- α-cristobalite SiO2(101) slab bearing 4.9 single silanols (≡Si-OH) per square nanometer of surface, band of the bend of OH bonded to Si (one mode per cell) at the reacting site after the step O-HfCl3* + H2O → O-HfCl2(OH)* + HCl (earlier: HfCl4 binds at O-H and loses Cl as HCl), 1.6 nm² cell: DFT-PBEsol (remark: not checked against measurements; the product may have lower forms; rough, from few k-points) in-plane IR intensity per cell (x + y) 61 km/mol